| crystal | system | functional | remark | result |
|---|---|---|---|---|
| amorphous 1:3:6 indium-gallium-zinc oxide | O atom (bonded to 1 In, 1 Ga and 1 Zn; 3.56 Å from the defect) at interstitial H (charge +1; as a hydroxyl; nearest metals Zn at 2.5 Å, Zn at 2.5 Å, In at 2.7 Å, Ga at 2.9 Å and Zn at 3.0 Å) | HSE06 on r2SCAN geometries | such values missed their lab check; a learned potential made the glass; the structure isn't a minimum in HSE06 | oxygen-17 quadrupolar coupling C_Q 5.79 MHz |
| Ir(111) surface with a 1/4 ML (2×2) oxygen overlayer in fcc hollow sites | surface Ir atom (bonded to H, O and 9 Ir; 1.2 Å below the adsorbate-free surface's top heavy atom) beside reacted B2H6 (split into B2H4 (on Ir and O) and 2 × H (on Ir)), θ = 0.98 nm⁻² | r2SCAN on r2SCAN+rVV10 geometries | other products may be lower | ground-state Bader charge of Ir 0.22 e; Bader charge of Ir with the core hole (hole charge included) 0.06 e |